DFT results

We ran PBEsol on Sn<sub>6</sub>PdCo in R-3 (remark: without LO-TO splitting) and found that its maximum zone-center phonon frequency (no LO-TO splitting) is 246 cm⁻¹.

When IrRbSbO<sub>6</sub> in P312 (under +1.8% shear between [11-20] and [0001]) is calculated with vdW-DF-C09, the near-Fermi-level density of states (DOS, window half-width ≈ 0.2 eV) is 0.693 states/eV per atom, the electron spin polarization in an energy window around E<sub>F</sub> is 34.19 % and the maximum site-projected spin moment is 0.661 Bohr magnetons.

When C<sub>3</sub>BrN in P2<sub>1</sub>/m (at 8 GPa) is calculated with HSE06+D3, the largest C–ligand distance in the first coordination shell is 1.345 Å and the ΔV/V<sub>0</sub> is -31.76 %.

We ran HISS on C<sub>4</sub>H<sub>4</sub>N<sub>8</sub>O<sub>2</sub> in P2<sub>1</sub>/c (under uniaxial strain of -2.4% in the [001] direction) and found that its average electron effective mass is 4.21 mₑ.

When RuBaN<sub>3</sub> in Cmcm is calculated with PET-OMAD-S (machine-learned potential), the formation energy from the elements is -0.31 eV atom⁻¹.

When 1T-CrS<sub>2</sub> is calculated with LDA, the magnetization M is 0.69 μ_B/atom.

We ran r2SCAN on K3NaNb4O12 in Im-3m and found that its V/N is 12.6 Å3/atom.

When Ca7Bi3O2 in I4/mmm (+2.4% biaxial strain in the (001) plane) is calculated with HSE06, the calculated E<sub>gap</sub> is 0.00 eV.

We ran GW (G₀W₀@r2SCAN) on Rb4HfSe4 in I-42m (on the lattice of Rb4HfS4) and found that its calculated minimum direct band gap is 4.184 eV.

When WMoIrCu in Pmm2 (at 20 GPa) is calculated with r2SCAN, the largest Ir–ligand distance in the first coordination shell is 2.779 Å and the ΔV/V<sub>0</sub> is -5.855 %.

When WNb<sub>2</sub>Hf<sub>2</sub>C<sub>5</sub> in R-3m is calculated with r2SCAN, the near-Fermi-level density of states (DOS, window half-width ≈ 0.4 eV) is 0.255 states/eV per atom and the ΔE relative to the R3m ordered structure (20% unlike pairs) is -25.20 meV atom⁻¹.

When H6VO3F3 in R3m is calculated with PBEsol, the maximum site-projected spin moment is 1.843 Bohr magnetons.